Formula & Space group & Case & Theory & Remark & Result \\
\hline
Ca2H3Br & P-3m1 & (11-20) surface, 11.6 Å film & r2SCAN meta-GGA & - & surface energy γ 0.55 J/m^2 \\
D019 Fe3Sn & - & Fe-site Zn (Zn_Fe), 1 in 18 & vdW-DF-cx & doubtful: it includes the strain energy of another functional's geometry & substitution energy E_sub 0.38 eV \\
LaPtAuSi2(100) surface & No. 129 & 10.8 Å film & AM05 & doubtful: it includes the strain energy of another functional's geometry & surface energy γ 1.51 J/m^2 \\
Y4SeS2 & No. 166 & S-site P (P_S), 1 in 8 & HSE06 hybrid DFT & - & substitution energy E_sub 0.50 eV \\
Sc3InGa2N6 & No. 38 & neutral missing Sc atom (v_Sc) (site 1 of 3), 24-atom cell & DFT (PBEsol) & - & calculated maximum bandgap in the neighbourhood of the Fermi energy 1.639 eV; calculated energy of the lowest unoccupied state relative to the highest occupied state 0.000 eV \\
Sc5Ge3 & No. 193 & Ge-site Ru (Ru_Ge), 1 in 12 & r2SCAN meta-GGA & - & density of states within about 0.4 eV of the Fermi energy 0.584 states/eV per atom \\
NaLuPo2 & R-3m & (11-20) surface, 8.8 Å film & DFT (PBEsol) & - & ionisation energy 4.65 eV \\
CaIrGaAl(11-20) surface & No. 160 & 17.1 Å film & DFT-LDA & doubtful: it includes the strain energy of another functional's geometry & surface energy γ 1.44 J/m^2 \\
Sr3CaO4 & No. 221 & neutral missing O atom (v_O) (next to 2 Ca and 4 Sr), 32-atom cell, from the pure elements & HSE06 hybrid DFT & - & E_form 6.43 eV \\
Zr2CrZn & No. 123 & Cr-site Fe (Fe_Cr), 1 in 8 & r2SCAN meta-GGA & - & substitution energy E_sub -2.81 eV \\
Cs2TaBr2Cl2I2 & Fmmm & - & r²SCAN+SOC & doubtful: a missing or small moment may come from starting with too little spin, or none & density of states within about 0.4 eV of the Fermi energy 0.601 states/eV per atom \\
TiHfCN & Pmm2 & Bi substituting for Ti (next to 2 C and 4 N), 1 in 8 & SCAN+rVV10 & doubtful: it includes the strain energy of another functional's geometry & substitution energy E_sub 7.89 eV \\